| Crystal | Symmetry | System | Theory | Remark | Result |
|---|---|---|---|---|---|
| Bi₂Se₂Te | - | two-dimensional structure, parallel bilayer, Se-on-Bi stacking | PET-OMat-S+D3(BJ) (machine-learned potential) | - | interlayer binding energy of the bilayer 0.323 J m⁻² |
| ZnCdTe2 | P3m1 | 1 + 1 superlattice | PBEsol | - | conduction-band effective mass 0.06 mₑ |
| ordered In₀.₅Ga₀.₅Se₀.₅Te₀.₅ | - | two-dimensional structure | LAK | doubtful: it includes the strain energy of another functional's geometry | formation energy per atom -0.48 eV/atom |
| Ta₂CN | Pmm2, orthorhombic | - | MACE-MPA-0 (machine-learned potential) | - | mean atomic volume 11.2 Å^3/atom |
| ordered Cd₀.₂₅Hg₀.₂₅Zn₀.₅Se₀.₅Te₀.₅ | Pc, monoclinic | 2:2 superlattice | Stillinger-Weber (force field) | - | modulus of rigidity (Hill average) 23.34 GPa; aggregate Young's modulus Y (VRH) 61.18 GPa; VRH Poisson's ratio 0.310; isotropic aggregate VP 3.666 km/s; vt (polycrystal) 1.922 km/s; elastic-constant Debye temperature TD 210.4 K |
| HgPbMg₂Se₄ | P3m1, trigonal | 3:3 superlattice | MS2 | - | mean atomic volume 29.8 Å^3/atom |
| ordered TaWSe₃.₅S₀.₅ | Pm, monoclinic | 2:2 superlattice | PBE+D3(BJ) | - | mean atomic volume 20.3 Å^3/atom |
| Ta2NbN3 | P-6 | - | PBE | - | average DOS within approximately ±0.4 eV of the Fermi level 0.117 states/eV per atom |
| Sb₂Te₃ | - | two-dimensional structure | HSE06 | - | calculated minimum direct band gap 1.237 eV |
| WSTe | - | two-dimensional structure | HSE06 | - | calculated minimum direct band gap 2.099 eV |
| ordered Cd₀.₇₅Zn₀.₂₅S₀.₅Se₀.₅ | Pm, monoclinic | - | Stillinger-Weber (force field) | - | mean atomic volume 24.9 Å^3/atom |
| ScTaO₄ | Cmmm, orthorhombic | - | PBE | - | largest normal-mode wavenumber at the simulation cell's Brillouin-zone center 791.5 cm^-1 |
| GeBiSbTe₄ | - | two-dimensional structure | LDA | doubtful | conduction band minimum below the vacuum level 5.11 eV |
| BaPbSn₂O₆ | P4/mmm, tetragonal | - | r2SCAN | - | formation energy per atom -2.04 eV/atom |
| MnBi₂Te₄ | - | two-dimensional structure, bilayer, 0° twist, Te over deeper-lying Te | LDA | - | max. atomic spin moment ms 4.010 μ_B |
| Be₂YNbGe₂ | P3̄m1, trigonal | - | PET-OMAD-S (machine-learned potential) | - | bulk modulus B 127 GPa |